monoclinic CrPSeS3 (space group #12) was studied in r²SCAN+rVV10, where its average Bader charge of Cr equals 1.36 e, its average Bader charge of P equals 1.33 e, its average Bader charge of Se equals -0.49 e and its average Bader charge of S equals -0.73 e. Within DFT (r2SCAN), tetragonal LaSc2Mg (space group #99) is found to have an average Bader charge of La of 0.13 e and an average Bader charge of Mg of -0.50 e. V4O3F9 (space group P1) was studied in r²SCAN+U, where its average Bader charge of V equals 2.27 e, its average Bader charge of O equals -0.89 e and its average Bader charge of F equals -0.71 e. orthorhombic NaAgMgF4 (space group #74) was studied in DFT (r2SCAN), where its average Bader charge of Na equals 0.90 e, its average Bader charge of Ag equals 0.75 e, its average Bader charge of Mg equals 1.79 e and its average Bader charge of F equals -0.86 e. K2InNpO6 (space group Fm-3m) was studied in DFT (r2SCAN), where its average Bader charge of K equals 0.86 e, its average Bader charge of In equals 2.02 e, its average Bader charge of Np equals 2.92 e and its average Bader charge of O equals -1.11 e. Within DFT (r2SCAN), cubic Na6O(AsO4)I (space group #216) is found to have an average Bader charge of Na of 0.86 e, an average Bader charge of As of 2.76 e, an average Bader charge of O of -1.41 e and an average Bader charge of I of -0.87 e. Within r²SCAN+rVV10, rhombohedral Zn2GaCr3Te8 (space group #166) is found to have an average Bader charge of Zn of 0.58 e, an average Bader charge of Ga of 0.78 e, an average Bader charge of Cr of 1.04 e and an average Bader charge of Te of -0.63 e. Within DFT (r2SCAN), tetragonal ordered Hf0.8Ti0.2C (space group #87) is found to have an average Bader charge of Hf of 2.06 e, an average Bader charge of Ti of 1.80 e and an average Bader charge of C of -2.01 e.